Calculated properties

[r2SCAN+rVV10//rev-vdW-DF2] SiH3Cl* dissociation to SiH3* and Cl* on CH3-precovered (10.3 nm⁻²), Si-terminated C54-TiSi2(111), 1.36 nm² cell (remark: the same calculation in rev-vdW-DF2 missed its lab check on clean surfaces' barriers; the surface itself rearranges; the layer rearranges into a lower form than its reference; the layer has a lower arrangement that the search missed; counts from the reactant's rearranged layer; the top may be too high, as its layer is in a higher form than the reactant's; may include a further rebuilding of the surface; the barrier may be too low, as DFT didn't follow the whole path): barrier height from the adsorbed reactant to the transition state = 2.41 eV
[optB88-vdW//rev-vdW-DF2] reaction Rh(MeCp)* → Rh* + (MeCp)* on Rh(100) (remark: the same calculation in rev-vdW-DF2 missed its lab check; a ligand is bound by another atom than usual; an adsorbate's ring lies on the surface, and has nearly left its metal): barrier height from the adsorbed reactant to the transition state = 0.15 eV
[optB88-vdW//rev-vdW-DF2] reaction Ru(cymene)(tmm)* → Ru(cyclo[C(C(CH3)2)CHCHC(CH3)CHCH])(tmm)* + H* on Ru(0001) precovered with 5.0 O per nm², 1.59 nm² cell, cymene: p-cymene, tmm: trimethylenemethane (remark: the same calculation in rev-vdW-DF2 missed its lab check on clean surfaces' barriers): barrier height from the adsorbed reactant to the transition state = 0.78 eV, ΔEa,app (covered − clean), with gas-phase reference states = 0.59 eV
[rev-vdW-DF2] Si2Cl6(ads) → 2 SiCl3(ads) on NbSi2(10-12) (Si-terminated) with a preadsorbed Cl coverage of 7.8 nm⁻², 1.53 nm² cell (remark: this method missed its lab check on clean surfaces' barriers; the surface itself rearranges; the layer rearranges into a lower form than its reference; counts from the reactant's rearranged layer; the top may be too high, as its layer is in a higher form than the reactant's; only an estimate, as no saddle converged): barrier height from the adsorbed reactant to the transition state = 4.23 eV
[rev-vdW-DF2] loss of one F atom from adsorbed MoF6 to the Mo(321) surface, leaving MoF5* and F*, at a fluorine precoverage of 10.8 atoms per nm², 1.11 nm² cell (remark: this method missed its lab check on clean surfaces' barriers; it may split as it lands): barrier height from the adsorbed reactant to the transition state = 0.21 eV
[RPBE//rev-vdW-DF2] the reaction Ti(C6H6)* → Ti* + C6H6* on Si/Ti-terminated Ti5Si3(0001) (remark: the program warned about an electronic state): barrier height from the adsorbed reactant to the transition state = 1.05 eV
[r2SCAN+rVV10//rev-vdW-DF2] elementary step (CH3)3CNH2(ad) → CH3C(CH2)(CH3)NH2(ad) + H(ad) on acac-modified Ir(111) (ligand density 3.1 nm⁻²), 1.61 nm² cell, acac: acetylacetonate (remark: the same calculation in rev-vdW-DF2 missed its lab check on clean surfaces' barriers; the layer rearranges into a higher form than its reference, and a lower one may exist; the layer has a lower arrangement that the search missed; the search may have missed a lower arrangement of the layer): barrier height from the adsorbed reactant to the transition state = 0.56 eV
[r2SCAN+rVV10//rev-vdW-DF2] splitting of H2* into 2 H* on Si-terminated TaSi2(10-12) with Cl precoverage of 9.2 per nm², 1.53 nm² cell (remark: the same calculation in rev-vdW-DF2 missed its lab check on clean surfaces' barriers; the surface itself rearranges; the layer rearranges into a lower form than its reference; the layer has a lower arrangement that the search missed; counts from the reactant's rearranged layer; the top may be too high, as its layer is in a higher form than the reactant's; may include a further rebuilding of the surface; the layer is metastable; getting through the layer probably has a higher barrier): barrier height from the adsorbed reactant to the transition state = 0.31 eV
[r2SCAN+rVV10//rev-vdW-DF2] *CFO → *CF + *O over Pt(111) (remark: the same calculation in rev-vdW-DF2 missed its lab check): barrier height from the adsorbed reactant to the transition state = 2.23 eV
[optB88-vdW//rev-vdW-DF2] reaction Pt(CH3)3(Cp)* → Pt(cyclo[CCHCHCHCH])(CH3)3* + H* on Si-terminated PtSi(011) (axes b < a < c) precovered with 2.5 H per nm², 1.58 nm² cell (remark: the same calculation in rev-vdW-DF2 missed its lab check on clean surfaces' barriers): barrier height from the adsorbed reactant to the transition state = 0.63 eV, ΔEa,app (covered − clean), with gas-phase reference states = -0.03 eV
[r2SCAN+rVV10//rev-vdW-DF2] SiH3CH3* → CH3* + SiH3* on W(110) (remark: the same calculation in rev-vdW-DF2 missed its lab check; it probably has a faster way to split): barrier height from the adsorbed reactant to the transition state = 1.14 eV, ETS relative to the gas-phase reactant = -2.18 eV
[RPBE//rev-vdW-DF2] the reaction CH3CH2CH2CH* → CH3CH2CH2C* + H* on Mo/Si-terminated tetragonal MoSi2(110): barrier height from the adsorbed reactant to the transition state = 0.30 eV
[RPBE//rev-vdW-DF2] reaction hfac* → CF2C(O)CHC(CF3)O* + F* on Al/Cu-terminated θ-CuAl2(101), hfac: hexafluoroacetylacetonate (remark: the surface itself rearranges): barrier height from the adsorbed reactant to the transition state = 0.27 eV
[r2SCAN+rVV10//rev-vdW-DF2] the reaction Zr(CH3)2Cp2* → Zr(CH3)Cp2* + CH3* on Si-terminated ZrSi2(021) (axes c < a < b) (remark: the same calculation in rev-vdW-DF2 missed its lab check; the saddle is mainly another motion than the bond's breaking): barrier height from the adsorbed reactant to the transition state = 0.54 eV, ETS relative to the gas-phase reactant = -0.87 eV
[r2SCAN+rVV10//rev-vdW-DF2] splitting of BH2OC(CH3)(CHC(CH3)(O))* on Ni(111) into co-product adsorbates acetylacetonate (acac*) and BH2*, acac: acetylacetonate (remark: the same calculation in rev-vdW-DF2 missed its lab check; a lower, chelated state may have been missed): barrier height from the adsorbed reactant to the transition state = 0.83 eV
[r2SCAN+rVV10//rev-vdW-DF2] dissociation of adsorbed AlH3(N(CH3)3) into adsorbed AlH3 and adsorbed N(CH3)3 on Al-terminated NiAl(100) (remark: the same calculation in rev-vdW-DF2 missed its lab check): barrier height from the adsorbed reactant to the transition state = 1.27 eV, ETS relative to the gas-phase reactant = -1.90 eV
[r2SCAN+rVV10//rev-vdW-DF2] H loss from SiH2N(CH3)2* to give SiHN(CH3)2* and H* on the Si-terminated (210) facet of HfSi (axis convention b < c < a) (remark: the same calculation in rev-vdW-DF2 missed its lab check): barrier height from the adsorbed reactant to the transition state = 0.35 eV
[optB88-vdW//rev-vdW-DF2] reaction Al(CH3CH(CH2)CH3)* → Al* + CH3CH(CH2)CH3* on Al/Cu-terminated η2-CuAl(001) (axes b < c < a) (remark: the same calculation in rev-vdW-DF2 missed its lab check; the barrier may be too low, as DFT didn't follow the whole path): barrier height from the adsorbed reactant to the transition state = 0.46 eV
[rev-vdW-DF2] the reaction CH3N(C)CH2CNC* → CH3N(C)CHCNC* + H* on Co(0001) (remark: this method missed its lab check): barrier height from the adsorbed reactant to the transition state = 0.78 eV
[RPBE//rev-vdW-DF2] the reaction Si3H8* → SiH3SiHSiH3* + H* on Si-terminated MnP-type RhSi(011) (axes b < a < c) precovered with 12.6 Si per nm², 1.58 nm² cell (remark: the search may have missed a lower arrangement of the layer; the reactant is unbound in this method, so this means little): barrier height from the adsorbed reactant to the transition state = 0.30 eV
[rev-vdW-DF2] reaction Ni(CH2CHCH2)(Cp)* → Ni(CH2CHCH2)* + (Cp)* on Ni/Si-terminated NiSi(111) precovered with 2.6 H per nm², 1.16 nm² cell (remark: this method missed its lab check on clean surfaces' barriers; the layer rearranges into a higher form than its reference, and a lower one may exist; the barrier may be too high, as the path starts above the reactants' lowest state; DFT didn't follow the whole path): barrier height from the adsorbed reactant to the transition state = 0.58 eV
[r2SCAN+rVV10//rev-vdW-DF2] the reaction AlI3* → AlI2* + I* on Al/Co-terminated CoAl(110) precovered with 14.3 Al per nm², 0.91 nm² cell (remark: the same calculation in rev-vdW-DF2 missed its lab check on clean surfaces' barriers; the slab's lower magnetic state isn't used): barrier height from the adsorbed reactant to the transition state = 0.11 eV, ETS relative to the gas-phase reactant = -2.63 eV, ΔEa,app (covered − clean), with gas-phase reference states = 1.08 eV
[rev-vdW-DF2] H2* → 2 H* on the Si-terminated (112) surface of tetragonal WSi2 with 9.6 preadsorbed H atoms per nm², 1.24 nm² cell (remark: this method missed its lab check on clean surfaces' barriers): barrier height from the adsorbed reactant to the transition state = 1.37 eV, ETS relative to the gas-phase reactant = 1.29 eV, ΔEa,app (covered − clean), with gas-phase reference states = 0.70 eV
[rev-vdW-DF2] reaction Al(CH3CH(CH2)CH3)2(CH3O)* → Al(CH3CH(CH2)CH3)2* + CH3O* on Al-terminated D023-ZrAl3(110) (remark: this method missed its lab check): barrier height from the adsorbed reactant to the transition state = 0.72 eV, ETS relative to the gas-phase reactant = -1.48 eV
[RPBE//rev-vdW-DF2] reaction IrCl(CO)3* → IrCl(CO)2* + CO* on Si-terminated IrSi(011) (axes b < a < c) precovered with 7.6 Cl per nm², 1.57 nm² cell (remark: a bond is so stretched that an adsorbate may be little more than its pieces; the layer rearranges into a higher form than its reference, and a lower one may exist; an adsorbed state may be short-lived; it may split as it lands; the reactant is unbound in this method, so this means little): barrier height from the adsorbed reactant to the transition state = 0.48 eV
[r2SCAN+rVV10//rev-vdW-DF2] N(CH3)2* → CH3NCH2* + H* on Co/Si-terminated CoSi2(110) (remark: the same calculation in rev-vdW-DF2 missed its lab check): barrier height from the adsorbed reactant to the transition state = 1.14 eV
[rev-vdW-DF2] surface reaction Al(CH3)2Cl(ads) → Al(CH3)2(ads) + Cl(ads) on Al/Rh-terminated RhAl(110) initially covered with PF3 at 3.0 per nm², 1.01 nm² cell (remark: this method missed its lab check on clean surfaces' barriers; the saddle has no imaginary mode on a rigid slab): barrier height from the adsorbed reactant to the transition state = 0.24 eV, ETS relative to the gas-phase reactant = -1.16 eV, ΔEa,app (covered − clean), with gas-phase reference states = 0.37 eV
[r2SCAN+rVV10//rev-vdW-DF2] Al(CH3)2Cl(a) → Al(CH3)Cl(a) + CH3(a) on Al-terminated RuAl(100) with 1.9 adsorbed PF3 per nm², 1.07 nm² cell (remark: the same calculation in rev-vdW-DF2 missed its lab check on clean surfaces' barriers; an adsorbed state may be short-lived; the surface itself rearranges): barrier height from the adsorbed reactant to the transition state = 0.86 eV
[optB88-vdW//rev-vdW-DF2] elementary step CH2CHCH* → CHCHCH* + H* on δ-phase Ni2Si(100) in the b < a < c axis setting (Ni termination) with Si pre-adsorbed at 15.3 per nm², 1.05 nm² cell (remark: the same calculation in rev-vdW-DF2 missed its lab check on clean surfaces' barriers; the surface itself rearranges): barrier height from the adsorbed reactant to the transition state = 1.59 eV
[optB88-vdW//rev-vdW-DF2] reaction Al(CH3CH(CH2)CH3)(Me-amd)* → Al(Me-amd)* + CH3CH(CH2)CH3* on Al-terminated Ni2Al3(10-11), Me-amd: N,N'-dimethylacetamidinate (remark: the same calculation in rev-vdW-DF2 missed its lab check): barrier height from the adsorbed reactant to the transition state = 1.73 eV
[RPBE//rev-vdW-DF2] *PH2 → *PH + *H on Mo5Si3(110) (Si-terminated) (remark: the barrier may be too low, as DFT didn't follow the whole path): barrier height from the adsorbed reactant to the transition state = 1.04 eV
[rev-vdW-DF2] reaction Ni(CH2CHCH2)(Cp)* → Ni(CH2CCH2)(Cp)* + H* on Si-terminated NiSi2(111) precovered with 15.6 Ni per nm², 1.15 nm² cell (remark: this method missed its lab check on clean surfaces' barriers): barrier height from the adsorbed reactant to the transition state = 1.14 eV, ETS relative to the gas-phase reactant = -1.33 eV